compound	space group	case	lab value	theory	remark	CBM depth below vacuum [eV]
tetragonal Li4OI2	I4/mmm	two-dimensional crystal, 1 layer	-	PBEsol+D3(BJ)	-	1.53
CdGeAs2	-	slab cut parallel to the (110) plane, about 8 Å thick (on the ordered crystal's own axes)	-	revPBE	-	4.25
orthorhombic ordered Sn0.5Ge0.5Se0.5Te0.5	Pmc21	two-dimensional crystal, 3 layers	-	DFT-PBEsol	doubtful	3.74
rhombohedral Sb2Se2Te	R3m	two-dimensional crystal, 3 layers	-	r²SCAN+D3(BJ)	doubtful	4.13
brookite (TiO2)	-	(010) face, 4.6 Å film	TiO2 (phase not stated): electron affinity 4.2 eV (approximate, solar cell photoanode)	DFT-PBEsol	-	4.70
PbSnSe2	P4/nmm	(100) surface, 4.3 Å film	-	DFT-PBE	-	3.44
Ga3Al2P4As	Cm	(010) surface, 3.9 Å film	-	DFT-PBEsol	-	3.83
monoclinic ordered Sn0.5Ge0.5Sb2Te4	P2/m	two-dimensional crystal, 1 layer	-	rev-vdW-DF2	-	4.40
orthorhombic ordered Ge0.5Si0.5O2	C2221	(110) face, 15.2 Å film	-	DFT-PBE	-	4.30
Ga6TeS2Se3	-	two-dimensional crystal	-	DFT (r2SCAN)	doubtful	3.38
tetragonal ordered Al0.5Ga0.5As	P-4m2	(100) face, 10.2 Å film	-	DFT-PBE	-	4.31
rhombohedral Bi2SSeTe	R3m	two-dimensional crystal, 1 layer	-	r²SCAN+D3(BJ)+SOC	doubtful	5.35
rhombohedral ordered Cs0.5Na0.5F	R-3m	(11-20) face, 3.8 Å film	-	DFT-PBE	-	1.00
Ge2PBr	-	I substituting for Br in a sheet, 1 in 8	-	DFT (LDA)	doubtful	4.57
ordered SnSe1.5S0.5	-	two-dimensional crystal	-	DFT-PBEsol	-	5.49
CdCl2	R-3m	sheet, 3 layers	-	DFT (LDA)	-	4.36
InGaAlAs3	P3m1	(11-20) surface, 6.2 Å film	-	DFT (LDA)	-	4.80
rhombohedral GeTe	-	(11-20) face, 8.4 Å film	GeTe (R3m): electron affinity 4.2 eV (2e+20 carriers per cm³, from Al-Al2O3-GeTe junction, tunnelling)	HSE06@PBE	-	3.91
trigonal Al2CS	P3m1	(11-20) face, 3.4 Å film	-	HSE06@PBE	-	3.11
hexagonal ordered KCd0.5Zn0.5Bi	P-6m2	(11-20) face, 9.6 Å film	-	DFT-PBEsol	-	3.23
orthorhombic ordered In0.5Ga0.5P	Pmn21	(100) face, 4.0 Å film	-	HSE06@PBE	-	3.43
monoclinic ordered GaP0.5As0.25Sb0.25	Cm	(010) face, 4.0 Å film	-	DFT (LDA)	-	3.86
monoclinic AsPTe3	C2/m	two-dimensional crystal, 1 layer	-	PBE+D3(BJ)	-	3.97
monoclinic AgCuF4	P21/c	two-dimensional crystal, 1 layer	-	PBE+D3(BJ)	-	7.28